Relaxed structures from a DFT study of Mn on Ga's site at the perfect screw dislocation in GaAs (F-43m)

They can include metastable forms and reference structures, such as a clean host or a free molecule. Learned potentials proposed many of the starting structures, and made any amorphous part.

The defect in the dipole's cell (As288Ga287Mn, charge +2, net moment 4.2 μB), relaxed in r2SCAN:
576
Lattice="21.2493 -19.6576 2.0034 20.655 19.6576 -2.0062 0 0 16.0337" pbc="T T T"
Ga 30.109 10.236 -0.994
As 27.778 9.468 -0.777
Ga 13.836 6.886 -0.67
As 13.842 9.34 -0.739
As 25.463 6.192 -0.576
Ga 16.153 10.178 -0.594
Ga 23.122 10.262 -0.581
As 16.151 12.634 -0.557
Ga 25.431 13.555 -0.612
As 18.508 6.124 -0.505
Ga 20.816 6.966 -0.494
As 20.809 9.421 -0.536
As 23.115 12.718 -0.517
Ga 18.46 13.475 -0.476
Ga 18.534 3.672 -0.357
As 18.437 15.93 -0.326
Ga 20.737 16.784 -0.302
Ga 16.425 0.38 -0.038
Ga 23.261 0.442 -0.025
Ga 40.728 0.402 0.024
As 20.664 19.233 -0.035
Ga 5.792 0.482 0.107
As 25.717 -3.643 0.419
Ga 14.121 -2.954 0.385
As 5.689 2.922 0.385
Ga 35.99 3.617 0.405
Ga 28.05 -2.842 0.53
As 33.665 2.763 0.562
Ga 8.004 3.694 0.623
As 11.852 -3.882 0.691
As 8.01 6.161 0.74
Ga 11.812 -6.297 0.765
As 30.397 -6.94 0.864
Ga 31.298 6.956 0.875
As 10.335 9.399 0.994
As 31.293 9.411 0.958
As 9.46 -6.968 1.105
Ga 10.329 6.936 1.071
Ga 32.699 -6.124 1.214
As 28.954 6.23 1.173
Ga 12.663 10.174 1.213
As 32.662 -3.622 1.325
As 12.725 2.782 1.334
Ga 28.91 3.801 1.279
Ga 26.611 10.286 1.268
As 26.615 12.745 1.347
As 15.015 6.088 1.377
Ga 24.292 7.005 1.437
As 17.322 9.378 1.425
As 24.293 9.459 1.407
Ga 14.977 13.454 1.431
Ga 7.043 -2.769 1.518
Ga 15.026 3.631 1.525
As 21.984 6.159 1.519
Ga 17.328 6.922 1.476
Ga 19.634 10.217 1.47
As 19.624 12.672 1.521
Ga 21.933 13.514 1.511
As 4.742 -3.642 1.573
Ga 35.011 -2.916 1.589
As 26.634 2.932 1.583
As 10.712 -0.57 1.66
As 19.705 2.851 1.682
Ga 22.002 3.705 1.664
As 21.9 15.967 1.673
As 34.85 -0.473 1.925
Ga 12.944 0.368 1.922
As 17.501 -0.453 2.03
As 24.428 -0.381 2.024
Ga 2.286 0.438 1.997
Ga 19.791 0.404 1.981
Ga 37.195 0.376 2.01
Ga 26.711 0.507 2.036
As 6.961 -0.334 2.09
As 20.011 -16.805 2.284
Ga 22.314 -15.953 2.303
As 22.21 -3.682 2.306
Ga 17.569 -2.905 2.283
As 22.287 -13.498 2.444
As 19.927 -6.983 2.449
As 15.269 -3.751 2.406
Ga 24.514 -2.831 2.362
As 37.168 2.818 2.366
Ga 4.536 3.729 2.406
Ga 17.633 -12.739 2.482
Ga 24.598 -12.663 2.521
As 17.624 -10.281 2.539
Ga 19.938 -9.441 2.495
Ga 15.28 -6.205 2.539
Ga 22.238 -6.141 2.46
As 15.315 -13.578 2.571
As 24.595 -10.203 2.556
As 26.909 -6.903 2.629
Ga 10.612 -2.915 2.61
Ga 12.97 -9.475 2.746
Ga 26.907 -9.363 2.693
As 29.249 -3.614 2.684
As 9.176 3.011 2.724
Ga 32.453 3.649 2.716
As 12.969 -7.027 2.766
Ga 29.238 -6.097 2.817
As 32.489 6.108 2.803
Ga 30.114 10.246 3.017
Ga 9.077 0.606 3.067
As 30.16 2.85 3.096
As 11.522 6.106 3.142
As 33.916 -7.028 3.2
Ga 8.289 -6.1 3.175
Ga 11.523 3.638 3.235
Ga 27.774 7.015 3.221
As 27.783 9.467 3.238
Ga 13.839 6.915 3.338
As 13.83 9.376 3.267
As 8.314 -3.631 3.354
Ga 31.533 -2.863 3.424
As 25.46 6.199 3.435
Ga 16.149 10.189 3.411
Ga 23.115 10.256 3.428
As 16.143 12.646 3.446
Ga 25.425 13.549 3.393
As 18.498 6.112 3.503
Ga 20.807 6.959 3.515
As 20.804 9.414 3.472
As 23.11 12.711 3.489
Ga 18.454 13.483 3.532
As 36.211 -3.746 3.569
Ga 3.546 -2.836 3.637
As 16.213 2.808 3.588
Ga 25.456 3.75 3.584
Ga 38.516 -2.904 3.692
As 23.165 2.889 3.689
Ga 18.52 3.657 3.651
As 18.426 15.94 3.681
Ga 20.728 16.791 3.709
As 38.454 -0.451 3.94
As 3.39 -0.396 3.983
As 20.959 -0.424 4.003
Ga 16.261 0.37 3.975
Ga 23.234 0.44 3.975
Ga 40.749 0.403 3.992
As 20.642 19.24 3.984
As 13.935 -0.483 4.072
As 27.887 -0.354 4.07
Ga 5.657 0.438 4.069
Ga 33.865 0.368 4.098
As 23.483 -16.771 4.284
Ga 18.828 -15.999 4.315
As 18.736 -3.726 4.301
Ga 21.034 -2.875 4.278
Ga 18.761 -6.181 4.447
As 25.678 -3.656 4.431
Ga 14.076 -2.928 4.392
As 5.711 2.906 4.394
Ga 36 3.642 4.432
As 18.802 -13.543 4.467
As 25.763 -13.475 4.532
Ga 21.115 -12.7 4.456
As 21.104 -10.243 4.502
Ga 23.417 -9.407 4.544
As 16.453 -7.019 4.528
As 23.404 -6.949 4.491
Ga 27.971 -2.789 4.545
As 31.631 -0.533 4.527
Ga 14.157 -12.756 4.623
Ga 16.461 -9.473 4.56
Ga 25.716 -6.114 4.591
As 33.696 2.795 4.593
Ga 28.076 -12.658 4.706
As 14.149 -10.307 4.7
As 28.076 -10.204 4.717
As 11.743 -3.664 4.676
Ga 7.998 3.83 4.683
Ga 11.759 -6.148 4.766
Mn 29.782 1.09 4.825
As 7.988 6.252 4.763
Ga 30.402 -9.431 4.949
As 30.412 -6.974 4.873
Ga 31.304 6.94 4.872
As 10.339 9.407 5.005
As 31.29 9.399 4.964
As 9.451 -6.949 5.122
Ga 10.334 6.949 5.078
Ga 32.765 -6.305 5.203
Ga 28.927 3.765 5.169
As 28.963 6.199 5.189
As 32.81 -3.886 5.292
Ga 12.667 10.173 5.257
Ga 26.601 10.285 5.274
As 12.718 2.732 5.372
As 15.009 6.071 5.381
Ga 24.285 7.002 5.448
As 17.319 9.375 5.428
As 24.286 9.455 5.417
As 26.599 12.737 5.358
Ga 7.061 -2.812 5.492
Ga 15.023 3.606 5.541
As 21.978 6.158 5.527
Ga 17.321 6.915 5.484
Ga 19.632 10.217 5.476
As 19.626 12.675 5.524
Ga 14.984 13.44 5.454
Ga 21.938 13.52 5.517
As 4.746 -3.656 5.575
Ga 35.078 -2.95 5.6
As 26.626 2.911 5.58
Ga 9.041 0.554 5.673
As 19.698 2.85 5.69
Ga 21.994 3.704 5.672
As 21.91 15.976 5.674
As 35.16 -0.499 5.94
Ga 26.593 0.439 5.927
As 17.497 -0.462 5.978
As 6.833 -0.391 6.021
As 24.329 -0.398 6.046
Ga 2.281 0.438 6.04
Ga 19.777 0.401 5.957
Ga 37.398 0.384 6.014
Ga 12.849 0.326 6.137
As 20.007 -16.808 6.286
Ga 22.31 -15.961 6.305
As 22.19 -3.693 6.324
Ga 17.557 -2.91 6.278
As 15.259 -3.761 6.387
Ga 24.488 -2.843 6.374
As 37.2 2.816 6.372
Ga 4.533 3.727 6.387
As 22.287 -13.506 6.45
Ga 17.636 -12.732 6.496
Ga 24.598 -12.668 6.53
Ga 19.936 -9.442 6.508
As 19.921 -6.986 6.464
Ga 15.276 -6.215 6.534
Ga 22.23 -6.148 6.473
As 15.322 -13.563 6.596
As 17.623 -10.277 6.554
As 24.587 -10.214 6.563
As 26.897 -6.941 6.628
As 29.228 -3.681 6.643
Ga 12.964 -9.481 6.72
Ga 26.905 -9.398 6.695
As 12.959 -7.028 6.713
As 9.17 2.866 6.657
Ga 32.445 3.605 6.702
Ga 29.218 -6.138 6.81
Ga 10.609 -3.017 6.823
As 32.459 6.077 6.816
As 31.753 -0.695 7.037
Ga 30.106 10.231 7.024
As 10.695 -0.592 7.085
As 30.125 2.752 7.148
As 11.506 6.097 7.146
Ga 8.267 -6.11 7.195
Ga 31.582 -3.108 7.221
Ga 11.478 3.635 7.211
Ga 27.76 7.015 7.219
As 27.775 9.461 7.236
As 33.918 -7.033 7.271
Ga 13.837 6.883 7.346
As 13.842 9.336 7.277
As 8.271 -3.653 7.394
As 25.454 6.185 7.439
Ga 16.154 10.173 7.422
Ga 23.116 10.265 7.437
Ga 25.427 13.56 7.406
As 18.504 6.124 7.512
Ga 20.812 6.967 7.524
As 20.804 9.423 7.481
As 16.154 12.63 7.459
As 23.111 12.721 7.501
Ga 18.462 13.473 7.541
As 36.224 -3.764 7.606
Ga 3.559 -2.825 7.639
As 16.235 2.814 7.606
Ga 25.46 3.732 7.584
Ga 38.522 -2.909 7.716
As 23.159 2.888 7.697
Ga 18.53 3.671 7.662
As 18.441 15.928 7.691
Ga 20.74 16.784 7.715
Ga 33.872 0.319 7.896
As 38.473 -0.461 8.009
As 3.487 -0.381 7.997
As 20.897 -0.424 8.022
As 27.765 -0.415 7.992
Ga 16.425 0.379 7.979
Ga 23.174 0.442 7.999
Ga 40.749 0.404 8.032
As 20.668 19.233 7.983
As 14.185 -0.506 8.06
Ga 5.791 0.481 8.123
As 23.476 -16.769 8.294
Ga 18.844 -15.986 8.328
As 18.712 -3.725 8.31
Ga 21.009 -2.875 8.288
Ga 30.011 0.457 8.342
As 25.688 -3.67 8.43
Ga 14.12 -2.956 8.402
As 5.689 2.921 8.401
Ga 35.983 3.613 8.426
As 18.813 -13.536 8.475
As 25.765 -13.475 8.543
Ga 21.122 -12.698 8.462
As 21.108 -10.243 8.51
As 16.434 -7.019 8.539
As 23.406 -6.954 8.498
Ga 18.745 -6.182 8.457
Ga 27.999 -2.831 8.527
Ga 14.129 -12.755 8.635
Ga 16.444 -9.477 8.571
Ga 23.42 -9.409 8.553
Ga 25.719 -6.124 8.592
As 33.67 2.735 8.577
Ga 8.004 3.692 8.64
As 14.121 -10.292 8.709
As 28.076 -10.19 8.743
As 11.851 -3.884 8.707
Ga 28.072 -12.639 8.751
Ga 11.811 -6.3 8.782
As 8.009 6.157 8.758
As 30.408 -6.964 8.88
Ga 31.29 6.942 8.878
Ga 30.41 -9.427 8.964
As 10.336 9.391 9.014
As 31.289 9.4 8.974
As 9.458 -6.972 9.122
Ga 10.329 6.931 9.09
Ga 32.728 -6.2 9.239
Ga 28.928 3.76 9.196
As 28.951 6.199 9.165
Ga 12.67 10.152 9.242
As 32.729 -3.728 9.341
Ga 26.609 10.288 9.278
As 12.724 2.782 9.353
As 15.014 6.089 9.397
As 17.321 9.377 9.445
As 24.291 9.459 9.423
As 26.614 12.746 9.361
Ga 7.041 -2.768 9.535
Ga 15.026 3.631 9.545
As 21.981 6.161 9.537
Ga 17.327 6.921 9.495
Ga 24.289 7.004 9.451
Ga 19.632 10.217 9.489
As 19.622 12.673 9.541
Ga 14.986 13.437 9.455
Ga 21.931 13.515 9.531
As 4.739 -3.638 9.591
Ga 35.052 -2.947 9.608
As 26.643 2.887 9.571
As 10.713 -0.57 9.677
As 19.701 2.851 9.704
Ga 21.998 3.707 9.683
As 21.898 15.968 9.693
As 34.958 -0.497 9.927
Ga 12.946 0.367 9.94
Ga 26.611 0.426 9.947
As 24.341 -0.402 10.028
Ga 2.289 0.438 10.015
Ga 19.773 0.405 10.015
Ga 37.267 0.375 10.018
As 17.489 -0.455 10.057
As 6.959 -0.333 10.108
As 20.016 -16.805 10.299
Ga 22.317 -15.952 10.319
As 22.189 -3.695 10.322
Ga 17.564 -2.908 10.305
As 15.265 -3.755 10.425
Ga 24.487 -2.845 10.366
As 37.182 2.816 10.378
Ga 4.537 3.729 10.423
As 22.288 -13.498 10.461
Ga 17.63 -12.742 10.5
Ga 24.599 -12.664 10.538
Ga 19.933 -9.446 10.512
As 19.919 -6.989 10.466
Ga 22.228 -6.15 10.476
As 15.313 -13.583 10.591
As 17.62 -10.285 10.557
As 24.594 -10.205 10.572
As 26.91 -6.911 10.639
Ga 15.276 -6.209 10.557
Ga 10.612 -2.915 10.627
Ga 26.907 -9.368 10.709
As 29.266 -3.639 10.656
As 9.175 3.011 10.742
Ga 32.489 3.649 10.698
Ga 12.964 -9.482 10.762
As 12.966 -7.032 10.783
Ga 29.241 -6.112 10.822
As 32.483 6.109 10.816
Ga 30.031 0.606 10.919
Ga 30.113 10.247 11.027
Ga 9.076 0.606 11.084
As 33.929 -7.058 11.239
Ga 8.288 -6.1 11.19
As 30.133 3.016 11.176
As 11.521 6.104 11.162
Ga 27.775 7.011 11.216
As 27.783 9.464 11.242
Ga 11.522 3.637 11.255
As 13.831 9.371 11.299
As 8.314 -3.63 11.37
Ga 31.577 -2.965 11.37
As 25.465 6.191 11.441
Ga 13.839 6.911 11.363
Ga 16.15 10.185 11.434
Ga 23.117 10.255 11.445
Ga 25.426 13.547 11.41
As 18.499 6.113 11.522
Ga 20.808 6.96 11.533
As 20.804 9.415 11.49
As 16.143 12.642 11.474
As 23.111 12.71 11.507
As 36.228 -3.765 11.597
As 16.214 2.809 11.608
Ga 25.473 3.739 11.56
Ga 18.454 13.482 11.554
Ga 38.528 -2.91 11.715
Ga 3.544 -2.835 11.656
As 23.177 2.89 11.702
Ga 18.521 3.658 11.673
As 18.424 15.938 11.708
Ga 20.726 16.79 11.731
As 27.929 -0.331 11.943
As 38.472 -0.457 11.97
As 3.388 -0.395 12.005
As 20.962 -0.423 12.034
Ga 16.259 0.371 12.001
Ga 23.237 0.444 12.005
Ga 33.966 0.376 12.041
Ga 40.761 0.403 12.017
As 20.639 19.24 12.014
As 13.933 -0.483 12.094
Ga 5.655 0.438 12.088
As 31.739 -0.59 12.222
As 23.484 -16.771 12.301
Ga 18.838 -15.994 12.331
As 18.738 -3.725 12.322
Ga 21.037 -2.874 12.299
As 25.693 -3.641 12.427
Ga 14.076 -2.928 12.411
As 5.711 2.907 12.412
Ga 36.016 3.645 12.443
As 18.807 -13.539 12.483
As 25.764 -13.474 12.549
Ga 21.119 -12.696 12.473
As 21.108 -10.239 12.518
As 16.453 -7.019 12.546
As 23.412 -6.941 12.504
Ga 18.762 -6.18 12.465
Ga 27.993 -2.775 12.491
Ga 14.154 -12.756 12.638
Ga 16.46 -9.473 12.577
Ga 23.422 -9.401 12.56
Ga 25.727 -6.104 12.598
As 33.709 2.791 12.589
Ga 28.076 -12.658 12.723
As 14.148 -10.307 12.717
As 28.076 -10.204 12.734
As 11.743 -3.663 12.693
Ga 7.998 3.832 12.701
Ga 11.759 -6.147 12.782
As 7.988 6.254 12.781
As 30.411 -6.975 12.887
Ga 31.297 6.958 12.881
Ga 30.402 -9.432 12.966
As 10.337 9.413 13.024
As 31.292 9.412 12.977
As 9.45 -6.948 13.136
Ga 10.333 6.953 13.097
Ga 32.764 -6.314 13.229
Ga 28.918 3.796 13.219
As 28.955 6.229 13.192
As 32.805 -3.895 13.311
Ga 12.662 10.183 13.282
Ga 26.606 10.278 13.286
As 12.718 2.732 13.391
As 15.01 6.069 13.402
As 17.321 9.374 13.449
As 24.291 9.45 13.431
As 26.602 12.732 13.373
Ga 7.061 -2.812 13.509
As 21.984 6.158 13.543
Ga 17.323 6.915 13.503
Ga 24.293 6.996 13.458
Ga 19.634 10.216 13.494
As 19.629 12.674 13.544
Ga 14.976 13.445 13.476
Ga 21.94 13.519 13.535
As 4.747 -3.657 13.592
Ga 35.076 -2.965 13.614
As 26.642 2.943 13.584
Ga 15.023 3.606 13.56
Ga 9.041 0.554 13.69
As 19.708 2.851 13.707
Ga 22.006 3.705 13.685
As 21.912 15.975 13.693
Ga 26.716 0.503 13.899
As 17.507 -0.458 14.001
As 35.148 -0.507 13.95
As 6.833 -0.391 14.038
As 24.437 -0.382 14.033
Ga 19.791 0.403 13.988
Ga 37.395 0.379 14.035
Ga 2.279 0.438 14.063
Ga 12.846 0.327 14.155
As 20.013 -16.807 14.303
Ga 22.314 -15.959 14.322
As 22.218 -3.677 14.339
Ga 17.562 -2.907 14.298
As 15.264 -3.757 14.405
Ga 24.525 -2.83 14.385
As 37.204 2.815 14.386
Ga 4.533 3.729 14.405
As 22.29 -13.503 14.467
Ga 17.641 -12.727 14.511
Ga 24.601 -12.664 14.547
Ga 19.942 -9.434 14.524
As 19.932 -6.977 14.48
Ga 22.244 -6.136 14.488
As 15.327 -13.559 14.609
As 17.629 -10.271 14.57
As 24.59 -10.208 14.58
As 26.898 -6.931 14.641
Ga 15.279 -6.211 14.551
As 29.211 -3.665 14.629
Ga 12.967 -9.473 14.735
Ga 26.907 -9.391 14.711
As 12.961 -7.021 14.73
As 9.17 2.867 14.674
Ga 32.515 3.665 14.699
Ga 29.218 -6.129 14.821
Ga 10.609 -3.017 14.839
As 31.709 -0.616 14.754
As 32.472 6.122 14.827
As 10.693 -0.592 15.102
Ga 8.268 -6.11 15.21
Ga 31.536 -3.041 15.184
As 30.127 3.046 15.205
Ga 11.477 3.637 15.228
As 11.506 6.099 15.162
Ga 27.769 7.024 15.24
As 33.906 -7.017 15.305
As 8.271 -3.654 15.41
Ga 29.809 0.694 15.401
As 36.205 -3.757 15.635
As 16.238 2.814 15.622
Ga 25.467 3.741 15.598
Ga 38.507 -2.907 15.739
Ga 3.561 -2.826 15.656
As 23.174 2.888 15.711
Ga 33.832 0.373 15.867
As 38.442 -0.46 16.045
As 3.489 -0.382 16.016
As 20.959 -0.414 16.033
As 14.185 -0.505 16.076
As 27.804 -0.388 16.066
As 23.476 -16.768 16.313
Ga 18.848 -15.985 16.343
As 18.729 -3.715 16.325
Ga 21.032 -2.865 16.303
As 18.815 -13.533 16.491
Ga 21.125 -12.693 16.479
As 21.114 -10.237 16.526
As 23.418 -6.94 16.515
Ga 18.756 -6.172 16.472
As 25.766 -13.472 16.56
Ga 14.146 -12.733 16.649
Ga 16.454 -9.466 16.587
Ga 23.426 -9.399 16.57
As 16.444 -7.009 16.555
Ga 25.734 -6.107 16.61
As 14.131 -10.275 16.724
Ga 28.073 -12.633 16.768
As 28.077 -10.181 16.76
Ga 30.408 -9.411 16.981
